HSE06 on r²SCAN+rVV10 geometries gives wurtzite GaN with Mg on 8.33% of the cation sites and Ta on 4.17% of the cation sites (stress-free, one quasi-random Ga42Mg4Ta2N48 cell) (remark: this method missed its lab check) a calculated bandgap energy (counting any defect levels) of 3.17 eV.
HSE06 on r²SCAN+rVV10 geometries predicts that wurtzite AlN with 16.7% Mg and 16.7% Si on the cation sublattice (biaxially strained (+3%) (0001) film, single Al32Mg8Si8N48 SQS, coherent polarization reversal through the layered hexagonal phase) has a calculated bandgap energy (at the transition state) of 4.21 eV.
r²SCAN+rVV10 predicts that (Sr, Ge)-codoped AlN in the rocksalt structure (8.33% and 8.33% of cation sites, respectively) (0 GPa, Al40Sr4Ge4N48 quasirandom supercell, single configuration) (remark: the same calculation in HSE06 missed its lab check) has a calculated bandgap energy (counting any defect levels) of 3.17 eV.
HSE06 on r²SCAN+rVV10 geometries predicts that bilayer ZnCl2 on HfS2 (CdI2-type, parallel, AbC AbC) (bottom-up stacking notation, uppercase anions, strained into a commensurate 1×1 cell) (remark: not checked against measurements) has a calculated bandgap energy of 1.94 eV.